Simulation summary

According to r²SCAN, Ga2O3 (R-3) (remark: doubtful: two programs disagree under PBEsol) has a birefringence (extraordinary less ordinary index) of -0.089.

According to r²SCAN, ScAuO2 (P63/mmc) (remark: doubtful: two programs disagree under PBEsol) has a birefringence (extraordinary less ordinary index) of -0.265.

At the r²SCAN level, CaHfN2 (P4/nmm) (remark: doubtful: two programs disagree under PBEsol) shows a birefringence (extraordinary less ordinary index) of 0.022.

At the PBEsol level, ordered Sn0.25Si0.75S2 (P-4) shows a birefringence (extraordinary less ordinary index) of 0.070.

At the PBEsol level, CaHfO3 (R3c) (remark: doubtful) shows a birefringence (extraordinary less ordinary index) of -0.038.

At the PBEsol level, BeS5Zn4 (R3m) shows a birefringence (extraordinary less ordinary index) of 0.015.

At the PBEsol level, ordered Mg0.5Cd0.25Zn0.25Te (P-4m2) (at 1.5 GPa) (remark: doubtful: two programs disagree under PBEsol) shows a birefringence (extraordinary less ordinary index) of -0.045.

According to r²SCAN, Cs2F6RbRh (R-3) has a birefringence (extraordinary less ordinary index) of 0.000.

According to PBEsol, AsB12P (R3m) has a birefringence (extraordinary less ordinary index) of 0.021.

According to r²SCAN, InO3Sb (R3m) (at 4.5 GPa) (remark: doubtful: two programs disagree under PBEsol) has a birefringence (extraordinary less ordinary index) of -0.081.

At the PBEsol level, AlO6Pb2Ta (Fm-3m) shows a birefringence (extraordinary less ordinary index) of 0.000.